DFT results

Compound & Space group & System & Functional & Remark & Energy of formation [eV] \\
\hline
nickel(II) sulfide (NiS) & #131 & V$_{Ni}^{0}$ center, 32-atom host supercell, S-rich regime & PET-OMAD-S (machine-learned potential) & - & 0.8 \\
BiSbSeTe2 & P-1 & neutral Sb vacancy, 30-atom cell, from the pure elements & rev-vdW-DF2 & - & 2.2 \\
Mo2CuNiAl8 & P4/mmm & neutral Cu-on-Mo antisite (next to 8 Al and 2 Cu), 24-atom cell, from the pure elements & AM05 & doubtful: it includes the strain energy of another functional's geometry & 1.9 \\
SrCu5 & P6/mmm & neutral Sr vacancy, under +3% of biaxial strain in the (0001) plane, 36-atom cell, Sr-rich & GGA-PBE & - & 2.4 \\